When the surface reaction CH3OH(ads) + Br(ads) → CH3O(ads) + HBr(ads) on Mo(321) is calculated with harmonic transition-state theory on rev-vdW-DF2 (remark: this method missed its lab check on barriers), the log10 of the forward rate coefficient in s⁻¹ per surface site at 200 °C, for unit coverages of the reactants is 1.6, the log10 of the forward rate coefficient in s⁻¹ per surface site at 300 °C, for unit coverages of the reactants is 3.6, the log10 of the forward rate coefficient in s⁻¹ per surface site at 400 °C, for unit coverages of the reactants is 5.0 and the common logarithm of the rate constant of the back reaction in s⁻¹ per site, at 300 °C and unit coverages is 10.9.
When the reaction CH2CCHCH* + O* → CHCHCCH* + OH* on Ru(10-15) is calculated with harmonic transition-state theory on optB88-vdW//rev-vdW-DF2 (remark: the same calculation in rev-vdW-DF2 missed its lab check on barriers), the log10 of the forward rate coefficient in s⁻¹ per surface site at 200 °C, for unit coverages of the reactants is -0.3, the log10 of the forward rate coefficient in s⁻¹ per surface site at 300 °C, for unit coverages of the reactants is 2.0, the log10 of the forward rate coefficient in s⁻¹ per surface site at 400 °C, for unit coverages of the reactants is 3.7 and the common logarithm of the rate constant of the back reaction in s⁻¹ per site, at 300 °C and unit coverages is 2.9.